Compound; Space group; observed; Theory; Result
Cu12OsO16P3; P1; -; r²SCAN; "density 5.91 g cm⁻³; ΔE vs. competing phases 142 meV atom⁻¹; atomisation energy per atom 4.52 eV per atom"
TiS3; P2_1/m; density = 3.25 g/cm³ (x-ray); r2SCAN+rVV10; "density 3.22 g cm⁻³; ΔE vs. competing phases -24 meV atom⁻¹; atomisation energy per atom 4.68 eV per atom"
RuTi15Bi16O56; P-1; -; r²SCAN; "density 7.46 g cm⁻³; ΔE vs. competing phases 40 meV atom⁻¹; atomisation energy per atom 5.41 eV per atom"
LiBaP; P63/mmc; -; r²SCAN; "density 3.78 g cm⁻³; ΔE vs. competing phases -40 meV atom⁻¹; atomisation energy per atom 3.44 eV per atom"
LiFe47Ge16; I4/mmm; -; r²SCAN; "density 7.99 g cm⁻³; ΔE vs. competing phases 12 meV atom⁻¹; atomisation energy per atom 4.49 eV per atom; total DOS at the Fermi energy 0.38 per eV per atom"
TiZr4Ca4Ge7O28; P1; -; r²SCAN; "density 4.27 g cm⁻³; ΔE vs. competing phases 15 meV atom⁻¹; atomisation energy per atom 6.01 eV per atom"
La3Te2S; P-3m1; -; r2SCAN+rVV10; "density 6.34 g cm⁻³; ΔE vs. competing phases 22 meV atom⁻¹; atomisation energy per atom 5.49 eV per atom; total DOS at the Fermi energy 0.66 per eV per atom"
MnNiLiO4; Imma; -; r²SCAN; "density 4.62 g cm⁻³; atomisation energy per atom 4.78 eV per atom"